Formula & Case & Functional & Remark & Result \\
\hline
P on Ta's site in amorphous Ir45Ta55 & mean over sites & DFT (r2SCAN) & not checked against measurements; a learned potential made the glass; only 1 site gave a value; sites were chosen for an easy hop of the host's atom & binding energy to a neighbouring Ta vacancy (positive if they attract) -0.59 eV \\
Na on Ta's site in amorphous Ta50N32O18 & mean over sites & DFT (r2SCAN) & not checked against measurements; a learned potential made the glass; only 2 sites gave a value; sites were chosen for an easy hop of the host's atom & binding energy to a neighbouring Ta vacancy (positive if they attract) 0.00 eV; activation energy of the vacancy hop relative to Ta's own (barrier difference less binding) -1.60 eV \\